Computed values

According to DFT (PBE), Nd2Rh3Ge5 (Ibam) has a D_calc of 8.53 g/cm3, a signed distance to the hull of all other phases (positive above) of -21 meV/atom and a total density of states (TDOS) at E_F of 0.55 per eV per atom.
According to DFT (PBE), Hf2B2C (R-3m) has a shear elastic modulus of 211.7 GPa and a Young modulus of 490 GPa.